Simulation summary

BEEF-vdW predicts that Pb4SrSe4S (space group Immm) has an energy of mixing from SrPb4Se5 and SrPb4S5 in the Immm structure of 2.253 meV/atom.